With HISS, we obtain for 1T-TaS2 (P-3m1) an electronic density of states near the Fermi level (within about 0.4 eV) of 0.343 states/eV per atom.
With r²SCAN, we obtain for the neutral H interstitial (Hᵢ) in LuCo₃B₂ (P6/mmm, hexagonal) (supercell size: 36 atoms) a greatest distance moved by any host atom of 0.486 Å.
With r²SCAN-L, we obtain for a neutral missing Ta atom (v_Ta) in Zr₃TaC₂N₂ (R3̄m, rhombohedral) (relative to the pure elements, supercell of 32 atoms) (remark: doubtful: it includes the strain energy of another functional's geometry) an E_f of 5.47 eV.
With r²SCAN+D4, we obtain for ThAsS (P4/nmm, tetragonal) a computed energy gap of 0.00 eV.
Calculations on Zn3Se2Te (F222) with Stillinger-Weber (force field) yield a Hill shear modulus of 31.08 GPa, an isotropic Young's modulus in the Voigt–Reuss–Hill (VRH) scheme of 81.78 GPa, an elastic stiffness coefficient c11 of 132.2 GPa, an elastic stiffness coefficient c12 of 45.38 GPa, an elastic stiffness coefficient c13 of 54.65 GPa and an elastic stiffness coefficient c33 of 97.07 GPa.
With BEEF-vdW, we obtain for LaO₂ (P1̄, triclinic) an electronic density of states near the Fermi level (within about 0.4 eV) of 0.802 states/eV per atom.
With HSE, we obtain for the InGa₄As₅ (010) surface (Cm, monoclinic) (4.1 Å thick) a computed energy gap of 2.24 eV. Experimentally, Ga0.8In0.2As (alloy, F-43m) has a band gap of 1.13 eV (film, 300 K, direct, epitaxial single crystal on (100) GaAs, n = 1e17 to 1e18 cm-3, electroreflectance).
With GGA-PBEsol, we obtain for the Fe₆Ga₂Al (100) surface (C2/m, monoclinic) (3.9 Å thick) (remark: doubtful: the cells may differ in a second way, such as a distortion that only some of them made, so their differences needn't come from the stated change) a surface energy per unit area of 2.13 J m-2.